DFT results

alpha-MgH2 [P42/mnm], (100) surface, 9.0 Å film; GGA-PBE; electron affinity: 2.66 eV
Pb₂SSe (11-20) surface [No. 166], film thickness 4.3 Å; rev-vdW-DF2; electron affinity: 3.40 eV
WMoO₄ [No. 8], two-dimensional (2D) nanosheet, 2 layers thick; r²SCAN; electron affinity: 5.64 eV
Si2N2O [Cmc21], (110) surface, 4.7 Å film; GGA-PBE; electron affinity: 3.18 eV
InGaSe₂ [No. 186], two-dimensional (2D) nanosheet, 2 layers thick; r2SCAN+D4 (remark: doubtful); electron affinity: 4.58 eV
CdCl2 [R-3m], sheet, 3 layers; LDA; electron affinity: 4.71 eV
gallium(II) sulfide (GaS) [No. 166], two-dimensional (2D) nanosheet, 1-layer slab; vdW-DF; electron affinity: 3.35 eV
SnSSe [No. 156], two-dimensional (2D) nanosheet, 2 layers thick; optB88-vdW (remark: doubtful); electron affinity: 5.44 eV
Cd₃SeTe₂ (010) surface [No. 44], film thickness 20.2 Å; GGA-PBEsol; electron affinity: 4.44 eV
HfZrS₂Se₂ [No. 8], two-dimensional (2D) nanosheet, 2 layers thick; PBE+D3(BJ); electron affinity: 5.16 eV
diamond cubic Si [Fd-3m], (111) surface, 18.8 Å film, hydrogen-capped; SCAN; electron affinity: 3.83 eV
AlInO3 [P63/mmc], (10-10) surface, 8.5 Å film; GGA-PBEsol; electron affinity: 4.37 eV
InGa4As4Sb [R3m], (11-20) surface, 4.1 Å film; GGA-PBEsol; electron affinity: 3.75 eV
GaAlTe₂, two-dimensional (2D) nanosheet, at an in-plane biaxial strain of -0.8%; optB88-vdW (remark: doubtful); electron affinity: 3.55 eV
BaCl2 [P-62m], (10-10) surface, 13.9 Å film; HSE06@PBE; electron affinity: 1.77 eV
2H-tin disulfide [No. 164], two-dimensional (2D) nanosheet, 4 layers thick; optB86b-vdW; electron affinity: 5.40 eV [measured: SnS2 (P-3m1): electron affinity = 4.16 eV (single crystal, 300 K, slight surface contamination, possible band bending, XPS and IPES)]
BiSb₃Te₆ [No. 8], two-dimensional (2D) nanosheet, 3 layers thick; PBE+D3(BJ); electron affinity: 4.34 eV
Ga₄AlP₅ (11-20) surface [No. 160], film thickness 5.8 Å; HSE03; electron affinity: 4.97 eV
NaCl-type lithium iodide (001) surface, film thickness 5.9 Å; LAK; electron affinity: 1.32 eV [measured: LiI (Fm-3m): electron affinity = 1.4 eV]
hexagonal zinc selenide (10-10) surface, film thickness 14.0 Å; GGA-PBE; electron affinity: 4.16 eV [measured: ZnSe (F-43m): electron affinity = 3.9 eV]
CrBr3 [R-3], sheet, 2 layers; rev-vdW-DF2; electron affinity: 4.91 eV
monoclinic aluminum niobate (100) surface [No. 12], film thickness 5.8 Å; HSE; electron affinity: 3.47 eV
InAlPAs (010) surface [No. 6], film thickness 18.4 Å; GGA-PBEsol; electron affinity: 4.31 eV
In₂PSb (11-20) surface [No. 160], film thickness 4.4 Å; GGA-PBE; electron affinity: 3.64 eV